According to rev-vdW-DF2, neutral Vac_{Se} (site 2 of 3) in AgCsPSe₃ (space group P2₁/c, No. 14) (supercell size: 24 atoms, reference: pure elements) (remark: doubtful: it includes the strain energy of another functional's geometry) has an energy of formation of 0.8 eV.
According to DFT-PBEsol, a (101̄0) surface slab of GaNi₂La (slab thickness of about 11 Å, indexed in the ordered cell, La atoms nearest the surface replaced with Ce) has a calculated bandgap energy of 0.0 eV.